First-principles data

Cd4Zn2Se2Te3S (space group P1), +1% biaxial strain in the (100) plane; PBEsol; E_strain 1.579 meV atom⁻¹; half-trace of the in-plane stress tensor (compression negative) 0.889 GPa
Mg2CdO3 (space group P-3m1), -0.8% biaxial strain in the (10-10) plane; LDA; E_strain 1.409 meV atom⁻¹; half-trace of the in-plane stress tensor (compression negative) -2.757 GPa
ordered In0.75Al0.25P0.25As0.75 (space group R3m), -3% uniaxial strain along [1-100]; r2SCAN; E_strain 6.679 meV atom⁻¹; applied uniaxial stress (σ > 0 for tension) -2.663 GPa
ordered Na0.5Li0.5BeSb (space group P-3m1), +3.6% uniaxial strain along [11-20], other dimensions held; AM05; E_strain 8.175 meV atom⁻¹; applied uniaxial stress (σ > 0 for tension) 3.692 GPa
MgCdSnS3 (space group P3m1), -0.5% biaxial strain in the (11-20) plane; r2SCAN+D3(BJ); E_strain 0.424 meV atom⁻¹; half-trace of the in-plane stress tensor (compression negative) -0.662 GPa
Ba2HoSbO6 (space group Fm-3m), -4.5% biaxial strain in the (001) plane; r2SCAN (remark: not the ground state; doubtful: the run may have ended in a false, metastable or unconverged electronic or spin state); E_strain 167.0 meV atom⁻¹
In2GaTeSe2 (space group P3m1), +1.6% uniaxial strain along [11-20]; rVV10; E_strain 1.199 meV atom⁻¹; applied uniaxial stress (σ > 0 for tension) 0.765 GPa
O1-nickel dioxide, -1.6% uniaxial strain along [1-100]; r2SCAN+D3(BJ); E_strain 2.844 meV atom⁻¹; applied uniaxial stress (σ > 0 for tension) -5.785 GPa
IrSnTe4 (space group C2/m), +4.5% uniaxial strain along [001]; PET-OMAD-S (machine-learned potential); E_strain 9.703 meV atom⁻¹; applied uniaxial stress (σ > 0 for tension) 2.755 GPa
CaPb2SnTe4 (space group P2/m), +1.2% uniaxial strain along [001]; PBEsol; E_strain 0.650 meV atom⁻¹; applied uniaxial stress (σ > 0 for tension) 0.539 GPa
BaB2SnO6 (space group R-3), -1.5% biaxial strain in the (0001) plane; r2SCAN; E_strain 3.475 meV atom⁻¹; half-trace of the in-plane stress tensor (compression negative) -2.846 GPa
barium aluminum tantalate (space group Fm-3m), +1% uniaxial strain along [001]; PET-OMAD-S+D3(BJ) (machine-learned potential); E_strain 0.755 meV atom⁻¹; applied uniaxial stress (σ > 0 for tension) 1.932 GPa